Computed values

[DFT-HSE06] Mg4CuGa [C2/c], neutral antisite copper on the gallium sublattice, 24-atom simulation cell: D(E) averaged from about 0.4 eV below to about 0.4 eV above EF = 0.320 states/eV per atom